Relaxed structures from a DFT study of a proton bound to O at the head-to-tail 90° domain wall on (011) in polar orthorhombic (Pca21) Hf0.5Zr0.5O2

They can include metastable forms and reference structures, such as a clean host or a free molecule. Learned potentials proposed many of the starting structures, and made any amorphous part.

The defect with the wall at one place (HHf44O176Zr44, charge +1), relaxed in r2SCAN+rVV10:
265
Lattice="7.1427 5.2514 0 0 10.5027 0 3.5713 -0.0123 39.4817" pbc="T T T"
O 1.472 3.408 0.291
O 1.472 8.659 0.291
O 4.938 3.743 0.772
O 1.536 6.108 0.794
O 4.938 8.994 0.772
O 1.536 11.36 0.794
Zr 3.216 2.509 0.94
Zr 3.216 7.76 0.94
Zr 6.757 7.96 0.874
Zr 6.756 13.211 0.874
O 5.082 6.372 0.996
O 5.083 11.623 0.996
O 6.838 9.708 2.176
O 6.838 14.959 2.176
O 2.996 4.115 2.491
O 2.996 9.367 2.49
Hf 4.89 5.069 2.629
O 7.186 7.103 2.642
Hf 4.89 10.32 2.629
O 7.186 12.355 2.642
O 3.204 6.706 2.74
O 3.203 11.957 2.74
Hf 1.361 5.424 2.773
Hf 1.361 10.676 2.773
O 4.988 8.59 3.875
O 4.988 13.842 3.875
Zr 3.038 2.781 4.429
O 1.19 3.825 4.355
O 5.42 5.96 4.367
Zr 3.038 8.033 4.429
O 1.19 9.077 4.355
O 5.42 11.211 4.367
O 1.448 1.197 4.626
O 1.448 6.449 4.625
Zr 6.692 7.72 4.575
Zr 6.693 12.972 4.575
O 3.207 4.534 5.683
O 3.207 9.785 5.684
O 3.698 7.167 6.147
O 6.505 9.305 6.144
O 3.698 12.419 6.147
O 6.505 14.556 6.143
Hf 1.226 5.081 6.214
Hf 1.227 10.332 6.214
Hf 4.903 5.413 6.347
Hf 4.903 10.664 6.347
O 6.771 6.65 6.411
O 6.771 11.901 6.411
O 1.399 3.335 7.437
O 1.399 8.586 7.436
O 4.718 3.842 7.936
O 1.876 5.946 7.929
O 4.718 9.094 7.936
O 1.876 11.198 7.929
Zr 6.563 8.032 8.015
Zr 6.564 13.283 8.015
Zr 3.099 2.468 8.127
Zr 3.099 7.719 8.127
O 4.977 6.455 8.209
O 4.977 11.706 8.209
O 6.75 4.518 9.303
O 6.749 9.769 9.304
O 2.92 4.048 9.717
O 7.255 7.153 9.719
O 2.92 9.299 9.718
O 7.255 12.404 9.719
Hf 4.758 5.092 9.791
Hf 4.758 10.343 9.791
Hf 1.323 5.399 9.921
Hf 1.323 10.651 9.921
O 3.16 6.659 9.981
O 3.16 11.91 9.981
O 4.929 3.366 11.059
O 4.928 8.618 11.06
O 1.2 3.816 11.522
O 5.346 5.992 11.5
O 1.199 9.067 11.521
O 5.346 11.244 11.501
Zr 2.988 2.739 11.607
Zr 2.988 7.99 11.608
Zr 6.659 7.751 11.682
Zr 6.659 13.002 11.683
O 1.385 1.163 11.786
O 1.384 6.414 11.786
O 3.173 4.413 13.102
O 3.172 9.665 13.101
O 6.527 4.089 13.21
O 6.528 9.342 13.209
O 3.575 1.815 13.327
O 3.574 7.066 13.327
Hf 8.308 10.347 13.401
Hf 8.307 15.598 13.4
Hf 4.909 5.38 13.497
O 6.653 6.705 13.493
Hf 4.909 10.631 13.495
O 6.654 11.956 13.495
O 1.373 3.404 14.697
O 1.372 8.656 14.699
Zr 3.227 2.686 15.226
O 5.043 3.72 15.166
O 8.47 6.1 15.161
Zr 3.225 7.933 15.227
O 5.043 8.969 15.165
O 8.479 11.353 15.161
Zr 6.766 7.753 15.283
Zr 6.764 13.008 15.283
O 4.904 6.344 15.356
O 4.903 11.597 15.355
O 3.147 4.431 16.578
O 3.146 9.683 16.571
O 6.979 4.113 16.879
O 6.981 9.361 16.875
O 2.805 1.836 17.012
Hf 5.089 5.062 16.992
O 2.816 7.082 17.017
Hf 5.092 10.306 16.98
Hf 8.623 5.413 17.122
O 6.774 6.708 17.099
Hf 8.623 10.665 17.125
O 6.779 11.959 17.097
O 4.994 3.339 18.273
O 4.993 8.592 18.276
O 4.571 5.955 18.748
O 8.782 9.062 18.74
O 4.566 11.212 18.729
O 8.785 14.312 18.74
Zr 6.94 8.016 18.784
Zr 6.944 13.273 18.78
Zr 3.281 2.47 18.926
Zr 3.288 7.707 18.934
O 8.522 6.428 18.987
O 8.528 11.681 18.989
O 6.77 4.515 20.08
O 6.771 9.773 20.06
O 3.466 4.05 20.527
O 6.282 7.152 20.526
O 3.466 9.295 20.526
O 6.289 12.41 20.519
Hf 8.75 5.066 20.567
Hf 8.744 10.322 20.576
Hf 5.071 5.4 20.709
Hf 5.071 10.661 20.665
O 3.194 1.397 20.769
O 3.193 6.646 20.787
O 8.569 8.567 21.797
O 8.568 13.821 21.82
O 5.25 3.822 22.331
O 8.096 5.925 22.307
O 5.272 9.074 22.299
O 8.078 11.181 22.317
Zr 3.396 2.768 22.378
Zr 3.398 8.024 22.382
Zr 6.886 7.67 22.485
O 4.993 11.686 22.548
Zr 6.866 12.953 22.488
O 4.988 6.431 22.589
O 3.225 9.799 23.626
O 3.207 4.524 23.658
Hf 5.279 10.277 24.031
O 2.686 1.924 24.103
O 7.061 4.016 24.112
O 2.692 7.16 24.099
O 7.094 9.248 24.069
Hf 5.205 5.059 24.162
Hf 8.647 5.41 24.281
Hf 8.651 10.664 24.287
O 6.785 6.625 24.374
O 6.748 11.86 24.389
O 4.993 8.584 25.341
O 5 3.266 25.39
O 4.443 11.105 25.842
O 4.529 5.927 25.882
O 8.813 9.114 25.905
O 8.879 14.364 25.887
Zr 6.963 8.027 25.969
H 3.808 10.385 25.995
Zr 7.012 13.292 25.973
Zr 3.251 2.544 26.088
Zr 3.312 7.673 26.078
O 8.588 6.46 26.168
O 8.575 11.713 26.163
O 6.797 4.553 27.187
O 6.768 9.811 27.188
O 3.536 9.332 27.642
O 3.486 4.071 27.672
O 6.271 7.178 27.678
O 6.262 12.415 27.664
Hf 8.777 5.094 27.761
Hf 8.762 10.352 27.764
O 3.277 1.414 27.923
Hf 5.09 5.42 27.889
O 3.23 6.66 27.952
Hf 5.13 10.673 28.004
O 8.581 8.578 28.926
O 8.596 13.828 28.919
O 5.29 3.864 29.453
O 8.113 5.957 29.458
O 5.302 9.125 29.479
O 8.073 11.202 29.459
Zr 3.425 2.804 29.553
Zr 3.433 8.048 29.559
O 5.022 6.478 29.747
Zr 6.898 7.714 29.682
Zr 6.897 12.988 29.683
O 5.026 11.742 29.79
O 3.229 4.574 30.746
O 3.239 9.826 30.748
O 7.096 4.051 31.237
O 9.852 7.195 31.247
O 9.853 12.443 31.238
Hf 5.227 5.096 31.333
O 7.096 9.298 31.252
Hf 5.235 10.345 31.366
Hf 8.682 5.428 31.471
O 6.822 6.648 31.529
Hf 8.674 10.677 31.471
O 6.827 11.907 31.536
O 5.034 3.336 32.508
O 5.032 8.583 32.514
O 4.542 5.954 33.026
O 8.874 9.119 33.034
O 4.542 11.209 33.039
O 8.874 14.37 33.03
Zr 7.025 8.044 33.136
Zr 7.021 13.301 33.135
Zr 3.337 2.484 33.254
O 8.611 6.479 33.324
Zr 3.336 7.729 33.255
O 8.613 11.73 33.323
O 6.824 4.547 34.376
O 6.822 9.798 34.373
O 3.519 4.058 34.814
O 6.306 7.173 34.819
O 3.519 9.308 34.813
O 6.309 12.424 34.819
Hf 8.82 5.106 34.912
Hf 8.818 10.357 34.911
Hf 5.109 5.413 35.044
O 3.278 1.414 35.098
O 3.279 6.664 35.096
Hf 5.109 10.665 35.051
O 8.639 8.619 36.133
O 8.641 13.87 36.134
O 5.231 3.832 36.612
O 8.216 6.004 36.602
O 5.231 9.083 36.613
O 8.215 11.256 36.602
Zr 3.439 2.756 36.732
Zr 3.439 8.006 36.732
Zr 6.912 7.763 36.806
Zr 6.912 13.016 36.806
O 5.049 6.434 36.9
O 5.05 11.687 36.902
O 10.39 9.693 38.173
O 10.391 14.944 38.173
O 7.044 4.115 38.284
O 7.044 9.366 38.285
O 9.982 7.084 38.437
O 9.983 12.335 38.437
Hf 5.261 5.105 38.517
Hf 5.261 10.356 38.519
Hf 8.654 5.394 38.624
O 6.922 6.721 38.607
Hf 8.654 10.645 38.624
O 6.922 11.972 38.608

The defect with the wall at one place (HHf44O176Zr44, charge +1), relaxed in r2SCAN+rVV10:
265
Lattice="7.1427 5.2514 0 0 10.5027 0 3.5713 -0.0123 39.4817" pbc="T T T"
O 1.452 3.41 0.323
O 1.451 8.661 0.322
O 4.922 3.728 0.791
O 1.503 6.104 0.787
O 4.922 8.976 0.789
O 1.493 11.357 0.788
Zr 3.201 2.51 0.909
Zr 3.199 7.758 0.91
Zr 6.74 7.942 0.853
Zr 6.737 13.198 0.851
O 5.062 6.352 0.982
O 5.063 11.604 0.981
O 6.82 9.692 2.194
O 6.819 14.942 2.201
O 2.986 4.117 2.505
O 2.985 9.365 2.501
Hf 4.875 5.068 2.617
O 7.153 7.091 2.641
Hf 4.873 10.312 2.605
O 7.164 12.347 2.635
Hf 1.344 5.419 2.748
O 3.193 6.712 2.727
O 3.188 11.963 2.725
Hf 1.344 10.671 2.751
O 4.974 8.598 3.9
O 4.973 13.847 3.897
Zr 3.022 2.776 4.405
O 1.181 3.816 4.365
O 5.398 5.96 4.373
Zr 3.026 8.023 4.409
O 1.185 9.069 4.366
O 5.403 11.217 4.353
O 1.438 1.185 4.615
O 1.445 6.434 4.612
Zr 6.679 7.713 4.559
Zr 6.686 12.978 4.551
O 3.196 4.522 5.704
O 3.196 9.78 5.685
O 3.678 12.416 6.144
Hf 1.216 5.072 6.192
O 3.686 7.158 6.151
O 6.5 9.301 6.152
Hf 1.222 10.328 6.201
O 6.501 14.558 6.153
Hf 4.896 5.405 6.334
Hf 4.896 10.667 6.29
O 6.774 6.651 6.412
O 6.772 11.905 6.394
O 1.399 3.324 7.445
O 1.398 8.573 7.422
O 1.871 5.93 7.932
O 4.695 9.079 7.924
O 1.889 11.186 7.942
O 4.717 3.828 7.956
Zr 6.568 8.029 8.007
Zr 6.571 13.275 8.004
Zr 3.101 2.455 8.113
Zr 3.081 7.675 8.11
O 4.979 6.436 8.214
O 4.974 11.691 8.173
O 6.759 4.529 9.284
O 6.741 9.804 9.252
O 2.906 4.021 9.737
O 7.276 7.165 9.724
O 2.874 9.253 9.694
Hf 4.688 10.283 9.656
O 7.281 12.431 9.728
Hf 4.762 5.064 9.788
Hf 1.32 5.416 9.906
Hf 1.316 10.669 9.912
O 3.182 6.63 9.998
O 3.219 11.865 10.014
O 4.966 3.271 11.015
O 4.973 8.589 10.967
O 1.087 3.867 11.512
O 5.438 5.932 11.507
O 1.154 9.118 11.53
O 5.523 11.11 11.468
Zr 2.955 2.794 11.598
Zr 3.004 8.031 11.594
H 6.158 10.389 11.62
Zr 6.655 7.678 11.703
Zr 6.716 13.051 11.713
O 1.392 1.216 11.788
O 1.379 6.465 11.793
O 3.17 4.558 12.813
O 3.199 9.816 12.814
O 3.705 1.918 13.289
O 6.481 4.076 13.298
O 3.695 7.183 13.303
O 6.43 9.337 13.267
Hf 8.332 10.351 13.387
Hf 8.347 15.608 13.389
Hf 4.877 5.425 13.514
O 6.69 11.921 13.548
O 6.736 6.664 13.577
Hf 4.836 10.678 13.629
O 1.37 3.33 14.544
O 1.386 8.583 14.552
O 1.894 0.705 15.084
O 4.676 3.869 15.078
O 1.853 5.962 15.083
O 4.664 9.13 15.104
Zr 6.533 8.053 15.184
Zr 6.542 13.311 15.179
Zr 3.07 2.49 15.308
Zr 3.069 7.718 15.308
O 4.944 6.483 15.373
O 4.941 11.747 15.415
O 6.737 4.579 16.372
O 6.727 9.831 16.374
O 2.871 4.056 16.862
O 7.256 7.197 16.863
O 2.87 9.302 16.878
O 7.258 12.451 16.872
Hf 4.74 5.101 16.959
Hf 4.732 10.35 16.991
Hf 8.435 5.431 17.096
Hf 8.427 10.685 17.096
O 3.139 1.409 17.161
O 3.145 6.652 17.155
O 4.933 3.341 18.133
O 4.934 8.588 18.139
O 5.425 5.96 18.651
O 8.235 9.123 18.655
O 5.424 11.214 18.664
O 8.235 14.375 18.66
Zr 2.946 2.803 18.761
Zr 2.942 8.049 18.761
O 8.496 6.484 18.948
Zr 6.631 7.734 18.88
O 8.498 11.735 18.95
Zr 6.629 12.992 18.88
O 3.143 4.552 20.001
O 3.145 9.803 19.998
O 3.658 1.926 20.444
O 6.448 4.062 20.439
O 3.66 7.178 20.444
O 6.447 9.313 20.439
Hf 8.291 5.111 20.537
Hf 8.289 10.362 20.537
Hf 4.857 5.418 20.669
O 6.688 6.669 20.721
Hf 4.857 10.67 20.677
O 6.688 11.921 20.723
O 8.469 8.623 21.758
O 8.47 13.875 21.758
O 4.735 3.837 22.237
O 8.894 6.009 22.227
O 4.734 9.088 22.238
O 8.894 11.26 22.228
Zr 3.055 2.518 22.432
Zr 3.055 7.768 22.432
Zr 6.527 8.011 22.357
Zr 6.528 13.264 22.357
O 4.917 6.44 22.525
O 4.917 11.692 22.528
O 6.718 4.447 23.797
O 6.718 9.698 23.797
O 2.922 4.119 23.911
O 2.923 9.37 23.911
Hf 4.706 5.11 24.143
O 7.128 7.089 24.062
Hf 4.705 10.361 24.145
O 7.128 12.341 24.062
O 3.045 1.474 24.233
Hf 8.455 5.398 24.25
O 3.045 6.725 24.233
Hf 8.455 10.649 24.249
O 4.923 3.401 25.398
O 4.923 8.652 25.399
O 4.862 6.102 25.9
O 8.599 8.987 25.879
O 4.862 11.353 25.901
O 8.599 14.238 25.879
Zr 3.178 2.503 26.046
Zr 3.178 7.754 26.046
Zr 6.78 7.951 25.981
Zr 6.78 13.203 25.981
O 8.455 6.364 26.103
O 8.455 11.616 26.103
O 6.699 4.448 27.284
O 6.699 9.7 27.284
O 3.399 4.109 27.597
O 3.399 9.36 27.597
Hf 8.648 5.062 27.737
O 6.353 7.096 27.75
Hf 8.648 10.313 27.736
O 6.353 12.347 27.749
O 3.192 1.448 27.847
O 3.192 6.699 27.846
Hf 5.034 5.417 27.88
Hf 5.034 10.669 27.88
O 8.55 8.583 28.982
O 8.55 13.835 28.982
Zr 3.358 2.774 29.536
O 5.205 3.818 29.462
O 8.118 5.953 29.474
Zr 3.358 8.026 29.536
O 5.205 9.069 29.462
O 8.118 11.204 29.474
O 4.947 6.441 29.733
Zr 6.845 7.713 29.683
O 4.947 11.693 29.733
Zr 6.845 12.965 29.683
O 3.188 4.527 30.791
O 3.188 9.778 30.791
O 7.033 4.047 31.25
Hf 5.169 5.074 31.321
O 9.84 7.161 31.254
O 7.033 9.298 31.25
Hf 5.169 10.326 31.321
O 9.84 12.412 31.254
Hf 8.635 5.406 31.454
O 6.768 6.643 31.518
Hf 8.635 10.658 31.454
O 6.767 11.895 31.518
O 4.997 3.328 32.544
O 4.997 8.58 32.544
O 4.52 5.94 33.036
O 8.82 9.087 33.043
O 4.52 11.191 33.036
O 8.82 14.338 33.043
Zr 6.975 8.025 33.122
Zr 6.975 13.277 33.123
Zr 3.296 2.461 33.234
Zr 3.296 7.713 33.234
O 8.562 6.448 33.316
O 8.562 11.7 33.316
O 6.789 4.511 34.411
O 6.789 9.762 34.411
O 3.475 4.042 34.824
O 6.284 7.146 34.826
O 3.475 9.293 34.824
O 6.284 12.397 34.826
Hf 8.78 5.086 34.898
Hf 8.78 10.337 34.898
Hf 5.073 5.393 35.028
Hf 5.072 10.644 35.028
O 3.236 1.401 35.088
O 3.236 6.653 35.088
O 8.61 8.612 36.167
O 8.61 13.863 36.167
O 5.195 3.808 36.628
O 8.194 5.987 36.607
O 5.194 9.06 36.629
O 8.194 11.239 36.608
Zr 3.407 2.732 36.715
Zr 3.407 7.983 36.715
Zr 6.879 7.746 36.789
Zr 6.879 12.996 36.79
O 5.011 6.407 36.893
O 5.011 11.658 36.893
O 10.365 9.658 38.21
O 10.364 14.909 38.211
O 7.011 4.085 38.314
O 7.01 9.338 38.314
O 9.966 7.059 38.435
O 9.966 12.31 38.436
Hf 5.231 5.089 38.507
Hf 5.23 10.341 38.508
Hf 8.628 5.375 38.605
O 6.886 6.701 38.599
Hf 8.629 10.625 38.603
O 6.884 11.952 38.601

The defect with the wall at one place (HHf44O176Zr44, charge +1), relaxed in r2SCAN+rVV10:
265
Lattice="7.1427 5.2514 0 0 10.5027 0 3.5713 -0.0123 39.4817" pbc="T T T"
O 1.472 3.414 0.302
O 1.472 8.666 0.302
O 4.946 3.733 0.777
O 1.51 6.114 0.782
O 4.946 8.984 0.777
O 1.511 11.365 0.782
Zr 3.222 2.516 0.915
Zr 3.222 7.767 0.915
Zr 6.762 7.947 0.858
Zr 6.762 13.198 0.858
O 5.084 6.36 0.981
O 5.083 11.612 0.981
O 6.839 9.694 2.187
O 6.839 14.945 2.187
O 3.002 4.122 2.489
O 3.002 9.374 2.489
Hf 4.895 5.07 2.615
O 7.17 7.092 2.638
Hf 4.895 10.321 2.616
O 7.17 12.343 2.638
O 3.201 6.716 2.721
O 3.201 11.967 2.722
Hf 1.361 5.423 2.753
Hf 1.361 10.675 2.753
O 4.986 8.597 3.885
O 4.986 13.848 3.885
Zr 3.038 2.777 4.412
O 1.195 3.819 4.354
O 5.406 5.965 4.363
Zr 3.038 8.029 4.411
O 1.195 9.07 4.355
O 5.405 11.216 4.364
O 1.451 1.189 4.612
O 1.451 6.441 4.612
Zr 6.692 7.723 4.559
Zr 6.691 12.973 4.56
O 3.204 4.524 5.695
O 3.204 9.774 5.697
O 3.686 7.162 6.144
O 6.509 9.31 6.143
O 3.687 12.413 6.144
O 6.508 14.56 6.143
Hf 1.227 5.083 6.2
Hf 1.226 10.333 6.2
Hf 4.901 5.412 6.33
Hf 4.901 10.662 6.333
O 6.771 6.656 6.399
O 6.771 11.907 6.399
O 1.393 3.344 7.449
O 1.393 8.595 7.451
O 4.723 3.836 7.937
O 1.861 5.952 7.926
O 4.727 9.088 7.939
O 1.862 11.202 7.924
Zr 6.564 8.028 8.004
Zr 6.563 13.278 8.004
Zr 3.095 2.468 8.111
Zr 3.098 7.723 8.111
O 4.978 6.447 8.198
O 4.979 11.698 8.2
O 6.742 4.502 9.332
O 6.745 9.751 9.34
O 2.923 4.048 9.715
O 7.248 7.144 9.716
O 2.928 9.304 9.713
O 7.238 12.393 9.719
Hf 4.751 5.09 9.774
Hf 4.757 10.347 9.787
Hf 1.325 5.396 9.907
Hf 1.323 10.644 9.907
O 3.155 6.666 9.967
O 3.157 11.917 9.967
O 4.92 3.388 11.088
O 4.924 8.635 11.082
O 1.228 3.797 11.535
O 5.314 6.023 11.486
O 1.224 9.05 11.524
O 5.302 11.271 11.507
Zr 3.003 2.715 11.607
Zr 2.998 7.979 11.602
Zr 6.669 7.768 11.663
Zr 6.664 13.012 11.67
O 1.388 1.142 11.776
O 1.381 6.394 11.777
O 3.183 4.386 13.148
O 3.185 9.647 13.136
O 6.537 4.122 13.168
O 6.534 9.366 13.19
O 3.536 7.043 13.337
O 3.538 1.792 13.357
Hf 4.918 5.392 13.441
Hf 8.317 10.335 13.392
Hf 8.317 15.591 13.395
O 6.654 6.737 13.474
Hf 4.915 10.637 13.496
O 6.648 11.977 13.481
O 1.371 3.383 14.708
O 1.383 8.625 14.674
Zr 3.245 2.71 15.224
O 5.09 3.705 15.162
O 8.387 6.061 15.189
Zr 3.244 7.95 15.221
O 5.065 8.962 15.179
O 8.402 11.315 15.181
O 4.926 6.341 15.322
Zr 6.781 7.721 15.302
Zr 6.816 12.935 15.308
O 4.922 11.586 15.374
O 3.175 4.469 16.548
O 3.154 9.691 16.591
O 7.034 4.048 16.852
Hf 5.187 4.999 16.855
O 6.996 9.316 16.907
O 2.782 1.85 17.003
O 2.776 7.113 17.009
Hf 5.113 10.287 17
Hf 8.631 5.414 17.143
Hf 8.628 10.66 17.141
O 6.773 11.912 17.144
O 6.723 6.641 17.152
O 4.987 3.333 18.226
O 4.99 8.521 18.276
O 4.459 5.85 18.709
O 8.827 9.083 18.738
O 4.557 11.184 18.744
Zr 6.97 8.036 18.812
Zr 6.918 13.268 18.815
O 8.758 14.335 18.756
Zr 3.295 2.425 18.943
H 3.811 5.14 18.866
Zr 3.229 7.794 18.948
O 8.537 6.45 19.002
O 8.55 11.696 19.01
O 6.744 4.546 20.053
O 6.776 9.788 20.053
O 3.505 4.086 20.49
O 6.255 7.154 20.514
O 3.454 9.33 20.523
O 6.266 12.42 20.534
Hf 8.726 5.093 20.613
Hf 8.742 10.337 20.613
Hf 5.07 10.665 20.742
O 3.206 1.407 20.799
O 3.252 6.667 20.771
Hf 5.109 5.418 20.858
O 8.577 8.573 21.781
O 8.559 13.828 21.788
O 5.276 3.866 22.332
O 8.052 5.947 22.313
O 5.265 9.107 22.306
O 8.093 11.204 22.312
Zr 3.408 2.793 22.415
Zr 3.398 8.053 22.407
Zr 6.874 7.731 22.535
Zr 6.875 12.96 22.537
O 5.002 6.486 22.641
O 4.999 11.723 22.599
O 3.216 4.573 23.601
O 3.206 9.824 23.599
O 2.685 1.938 24.093
O 7.075 4.04 24.105
O 2.682 7.192 24.101
O 7.076 9.296 24.089
Hf 5.212 5.085 24.219
Hf 5.204 10.339 24.186
Hf 8.65 5.423 24.324
Hf 8.659 10.677 24.324
O 6.802 6.651 24.389
O 6.796 11.894 24.384
O 5.006 8.575 25.349
O 5.004 3.319 25.355
O 4.508 5.949 25.892
O 8.862 9.12 25.886
O 4.509 11.197 25.88
O 8.862 14.371 25.891
Zr 7 8.051 25.987
Zr 7.003 13.297 25.988
Zr 3.311 2.465 26.108
Zr 3.313 7.723 26.106
O 8.587 6.476 26.177
O 8.585 11.728 26.178
O 6.791 4.572 27.168
O 6.794 9.825 27.171
O 3.517 4.04 27.672
O 6.268 7.189 27.672
O 3.516 9.293 27.672
O 6.265 12.441 27.672
Hf 8.794 5.09 27.759
Hf 8.796 10.341 27.76
Hf 5.094 5.425 27.897
Hf 5.094 10.675 27.89
O 3.236 1.393 27.957
O 3.236 6.646 27.959
O 8.588 8.575 28.922
O 8.586 13.827 28.922
O 5.301 3.867 29.462
O 8.093 5.946 29.454
O 5.301 9.119 29.461
O 8.094 11.197 29.454
Zr 3.441 2.796 29.555
Zr 3.441 8.048 29.554
O 5.024 6.476 29.75
Zr 6.897 7.72 29.672
O 5.023 11.726 29.747
Zr 6.896 12.97 29.672
O 3.234 4.566 30.75
O 3.234 9.817 30.75
O 7.095 4.042 31.246
O 9.853 7.186 31.243
O 7.095 9.294 31.246
O 9.853 12.437 31.243
Hf 5.234 5.092 31.328
Hf 5.234 10.343 31.326
Hf 8.677 5.422 31.457
O 6.82 6.647 31.526
Hf 8.677 10.673 31.457
O 6.819 11.898 31.526
O 5.032 3.332 32.51
O 5.032 8.583 32.509
O 4.545 5.949 33.027
O 8.872 9.111 33.032
O 4.545 11.2 33.026
O 8.872 14.362 33.033
Zr 7.021 8.04 33.123
Zr 7.022 13.291 33.123
Zr 3.337 2.473 33.239
Zr 3.337 7.724 33.239
O 8.606 6.469 33.317
O 8.606 11.72 33.317
O 6.823 4.535 34.38
O 6.823 9.787 34.38
O 3.517 4.05 34.814
O 6.307 7.167 34.816
O 3.517 9.301 34.814
O 6.307 12.418 34.816
Hf 8.819 5.098 34.898
Hf 8.819 10.35 34.898
Hf 5.109 5.407 35.031
Hf 5.109 10.659 35.031
O 3.273 1.408 35.088
O 3.273 6.659 35.088
O 8.639 8.616 36.14
O 8.639 13.867 36.141
O 5.232 3.826 36.615
O 8.212 5.994 36.598
O 5.232 9.078 36.615
O 8.212 11.246 36.598
Zr 3.44 2.748 36.717
Zr 3.44 8 36.717
Zr 6.91 7.756 36.792
Zr 6.91 13.007 36.792
O 5.045 6.427 36.892
O 5.045 11.678 36.892
O 10.392 9.681 38.179
O 10.392 14.933 38.179
O 7.041 4.097 38.3
O 7.041 9.348 38.3
O 9.98 7.077 38.427
O 9.98 12.329 38.427
Hf 5.259 5.1 38.507
Hf 5.259 10.352 38.507
Hf 8.655 5.385 38.606
O 6.913 6.708 38.6
Hf 8.655 10.636 38.607
O 6.913 11.96 38.6
